Simulation summary

At the HSE06 level, orthorhombic Sr4Pd6Cu2SnSb7 in Imm2 (far pair) (remark: doubtful: it includes the strain energy of another functional's geometry) shows an E(pair) − E(isolated defects) of -0.053 eV.
At the r2SCAN+rVV10 level, triclinic ordered W2SnTe0.5S3.5Se2 in P1 (far pair) (remark: doubtful: the reference from which the result counts may be unsound) shows an E(pair) − E(isolated defects) of 0.277 eV.
At the AM05 level, triclinic NbGa5Se9 in P1 (close pair) (remark: doubtful: it includes the strain energy of another functional's geometry) shows an E(pair) − E(isolated defects) of -1.510 eV.
According to Hartree-Fock, Mg5PbGe6O18 in P1 (close pair) (remark: doubtful: it includes the strain energy of another functional's geometry) has an E(pair) − E(isolated defects) of -2.168 eV.
At the r2SCAN level, orthorhombic NaTi7Al4N4 in Aem2 (far pair) (remark: doubtful) shows an E(pair) − E(isolated defects) of -0.173 eV.
According to r2SCAN, triclinic Ga13Si2Al5B5As25 in P1 (close pair) (remark: doubtful: it includes the strain energy of another functional's geometry) has an E(pair) − E(isolated defects) of 0.272 eV.
According to PBEsol, triclinic Zn8AgSe9 in P1 (close pair) has an E(pair) − E(isolated defects) of -0.194 eV.
At the PBEsol level, monoclinic ordered Hf1.5Zr6.5WP9 in C2 (close pair) (remark: doubtful) shows an E(pair) − E(isolated defects) of -0.115 eV.
According to HSE06+D3(BJ), Zr3PTe14 in Cm (middle pair) (remark: doubtful: it includes the strain energy of another functional's geometry) has an E(pair) − E(isolated defects) of -0.095 eV.
At the optPBE-vdW level, Rh4ScSn7 in Immm (close pair) (remark: doubtful: it includes the strain energy of another functional's geometry) shows an E(pair) − E(isolated defects) of 0.107 eV.
According to PBEsol, trigonal Pt12HfIn7 in P3m1 (middle pair) (remark: doubtful: the reference from which the result counts may be unsound) has an E(pair) − E(isolated defects) of -0.815 eV.
According to HISS, triclinic In6ReSe7 in P1 (middle pair) (remark: doubtful: it includes the strain energy of another functional's geometry) has an E(pair) − E(isolated defects) of 0.306 eV.